gaseous AlI3 | RPBE//r²SCAN+rVV10 (remark: only r2SCAN+rVV10 has a lab check's verdict) | dimerisation energy (per dimer, negative if bound): -0.63 eV